DFT results

According to RPBE-D3//r2SCAN+rVV10, Sn(NMe2)4 adsorbed on amorphous SiO2 with 4.1 OH per nm² (molecular adsorption, coverage 0.69 nm⁻²) (remark: the same calculation in r2SCAN+rVV10 missed its lab check; one small patch, and a learned potential made the glass; the surface is metastable, as it has a lower form; at best metastable, as a reacted form is lower in r2SCAN+rVV10) has an adsorption energy E_ads (negative = exothermic) of -1.56 eV.
At the rev-vdW-DF2//r2SCAN+rVV10 level, HfCp(NMe2)3 adsorbed on bare monoclinic HfO2(-111) (coverage 0.76 per nm², intact) (remark: not checked against measurements) shows an adsorption energy E_ads (negative = exothermic) of -2.34 eV.
According to rev-vdW-DF2//r2SCAN+rVV10, HCl on OH-terminated Si(111), all top-layer Si dangling bonds capped by OH (molecular adsorption, coverage 0.87 nm⁻²) (remark: not checked against measurements; partly dissociated, with a bond stretched by over 18%; an idealized termination) has an adsorption energy E_ads (negative = exothermic) of -0.54 eV.
At the rev-vdW-DF2//r2SCAN+rVV10 level, H2O2 adsorbate on non-crystalline Al2O3 with an areal density of 7.2 OH groups per nm² (molecular adsorption, coverage 0.90 nm⁻²) (remark: not checked against measurements; one small patch, and a learned potential made the glass; the surface is metastable, as it has a lower form) shows an adsorption energy E_ads (negative = exothermic) of -1.22 eV.